r²SCAN run on Pt2CuAg [R-3m, no. 166] finished: bulk modulus B = 197 GPa
r²SCAN run on CaZnF4 [I41/a] finished: bulk modulus B = 78 GPa
r²SCAN+rVV10 run on KRhSb [P4/nmm, no. 129] finished: bulk modulus B = 21 GPa
r²SCAN run on MnCo4Pt3 [R-3m, no. 166] finished: bulk modulus B = 194 GPa
r²SCAN run on Hf6TiN8 [P6_3mc, no. 186] finished: bulk modulus B = 250 GPa
r²SCAN run on Ba2CeCdO5 [Ima2, no. 46] finished: bulk modulus B = 89 GPa
r²SCAN run on PbO2 [P21/c] finished: bulk modulus B = 125 GPa [lab value: PbO2 (rutile type, P42/mnm): bulk modulus 175 GPa]
r²SCAN run on Cu3Ge [I4/mmm] finished: bulk modulus B = 142 GPa
r²SCAN+rVV10 run on Y2Zr4C5ClF [R3m, no. 160] finished: bulk modulus B = 109 GPa
r²SCAN run on GaSbO4 [P2/c] finished: bulk modulus B = 211 GPa
r²SCAN run on CoInGa2(BO3)4 [R-3, no. 148] finished: bulk modulus B = 208 GPa
r²SCAN run on Ti4Fe3Hg2 [I4/mmm] finished: bulk modulus B = 94 GPa
r²SCAN run on MoB2O6 [P2221] finished: bulk modulus B = 30 GPa
r²SCAN run on La2SnO [I-42d, no. 122] finished: bulk modulus B = 59 GPa
r²SCAN+rVV10 run on Sc2HfPt3SnSb2 [P-4m2, no. 115] finished: bulk modulus B = 136 GPa
r²SCAN run on LuYGe2 [Amm2, no. 38] finished: bulk modulus B = 88 GPa
r²SCAN+rVV10 run on ScSbS3 [P21/m] finished: bulk modulus B = 36 GPa
r²SCAN run on LiTiTa3N5 [C2, no. 5] finished: bulk modulus B = 282 GPa
r²SCAN run on Pt4GaAlGe2 [Pm, no. 6] finished: bulk modulus B = 162 GPa
r²SCAN run on CoCrO3 [R3c, no. 161] finished: bulk modulus B = 253 GPa
r²SCAN run on Ba5Ru6O24 [P-1] finished: bulk modulus B = 33 GPa
r²SCAN run on Y4C7 [P2_1/c, no. 14] finished: bulk modulus B = 121 GPa
PBEsol run on DyRuB2 [Pnma, no. 62] finished: bulk modulus B = 202 GPa
r²SCAN+U run on Ra3Mo2O9 [R-3c, no. 167] finished: bulk modulus B = 72 GPa